Computed values

Crystal, Symmetry, System, Theory, Remark, Result
monoclinic CoNi2Pt, P2/m, -, EAM (force field), -, volume per atom 11.6 Å3/atom
WMo3S8, P63/mmc, -, TPSS, -, CBM effective mass 0.89 m_e
tetragonal CHfN2Ti2, I4mm, -, MACE-MPA-0 (machine-learned potential), -, volume per atom 10.6 Å3/atom
tetragonal S2Ti, P4_2/nmc, -, LDA, -, DOS within ~0.2 eV of EF 0.118 states/eV per atom
trigonal C6NbSi5, P3m1, -, PET-OMat-S (machine-learned potential), -, incompressibility 199 GPa
GaAlAs2, Cm, -, GGA-PBEsol, -, volume per atom 23.0 Å3/atom
tetragonal ORbTl, P4/nmm, -, revPBE+D3(BJ), doubtful: it relaxed to a cell whose proportions differ from the given one's by over 8%, volume per atom 32.1 Å3/atom
monoclinic ordered WGe0.25Si1.75, Pm, -1.6% biaxial strain in the (001) plane, GGA-PBE, -, DOS within ~0.4 eV of EF 0.143 states/eV per atom; strain energy Es 12.30 meV/atom; average of the two in-plane principal stresses (tension taken as positive) -9.030 GPa